According to HISS, Al on Ge's site next to N on Ge's site in diamond-cubic Ge [Fd-3m] (net spin 0 μB at charge 0 and 1 μB at charge -1) (remark: one charge is never the lowest (negative U); the carrier changes its orbital on the way; from an extrapolated curve; such barriers missed their lab check, and real ones can be far lower) has a classical electron capture barrier at charge 0 from the configuration coordinate diagram of 0.01 eV, a Marcus barrier height for electron trapping at the defect with charge 0 of 0.01 eV and a hole capture barrier from Marcus theory (initial charge state -1) of 0.00 eV. According to DD-r2SCAN, a B interstitial (Bᵢ) in BN [F4̄3m] (net spin 1 μB at charge 0 and 0 μB at charge -1) (remark: such barriers missed their lab check, and real ones can be far lower) has a classical electron capture barrier at charge 0 from the configuration coordinate diagram of 0.78 eV and a Marcus barrier height for electron trapping at the defect with charge 0 of 0.71 eV. At the HISS level, a Sr-on-Hf substitution (Sr_Hf) in polar orthorhombic HfO₂ [Pca2₁] (net spin 1 μB at charge -1 and 0 μB at charge -2) (remark: one charge is never the lowest (negative U); such barriers missed their lab check, and real ones can be far lower) shows a classical electron capture barrier at charge -1 from the configuration coordinate diagram of 1.68 eV, a Marcus barrier height for electron trapping at the defect with charge -1 of 2.30 eV and a hole capture barrier from Marcus theory (initial charge state -2) of 0.00 eV. At the r²SCAN level, the complex formed by a H interstitial and a Ta-on-Hf substitution (Hᵢ–Ta_Hf) in HfZrO₄ [Pc] (net spin 1 μB at charge +1 and 0 μB at charge 0, in a metastable form at charge +1) (remark: one charge is never the lowest (negative U); one vibration describes it poorly; the host also self-traps holes; such barriers missed their lab check, and real ones can be far lower) shows a classical barrier to hole trapping by the defect in charge state 0, from configuration-coordinate curves of 0.00 eV. At the HSE06 level, the complex formed by the O vacancy and a Ge-on-Si substitution (V_O–Ge_Si) in low quartz (SiO₂) (net spin 1 μB at charge -1 and 0 μB at charge -2) (remark: the same atoms are lower as another defect; such barriers missed their lab check, and real ones can be far lower) shows a classical electron capture barrier at charge -1 from the configuration coordinate diagram of 0.16 eV and a Marcus barrier height for electron trapping at the defect with charge -1 of 0.15 eV. According to DD-r2SCAN, an Ir-on-Ga substitution (Ir_Ga) in zinc-blende GaP [F4̄3m] (net spin 0 μB at charge 0 and 1 μB at charge -1, in a metastable form at charge -1) (remark: the spin is unsure; a lower electronic state was found; from an extrapolated curve; such barriers missed their lab check, and real ones can be far lower) has a classical barrier to hole trapping by the defect in charge state -1, from configuration-coordinate curves of 1.27 eV. According to r²SCAN, Mg on Ge's site in alpha-quartz GeO2 [P3121] (net spin 1 μB at charge +1 and 0 μB at charge 0) (remark: it has rearranged away from the named sites; the same atoms are lower as another defect; such barriers missed their lab check, and real ones can be far lower) has a classical electron capture barrier at charge +1 from the configuration coordinate diagram of 1.90 eV, a Marcus barrier height for electron trapping at the defect with charge +1 of 2.22 eV and a hole capture barrier from Marcus theory (initial charge state 0) of 0.00 eV. At the r²SCAN level, the complex formed by a H interstitial and a N-on-O substitution (Hᵢ–N_O) in InGaZnO₄ [P2/m] (with its cations ordered, on the O site with 2 Ga + 2 Zn neighbours at a mean 2.03 Å, net spin 1 μB at charge +1 and 0 μB at charge 0, in a metastable form at charge 0) (remark: one charge is never the lowest (negative U); the pair isn't bound at some charges; such barriers missed their lab check, and real ones can be far lower) shows a classical electron capture barrier at charge +1 from the configuration coordinate diagram of 0.01 eV.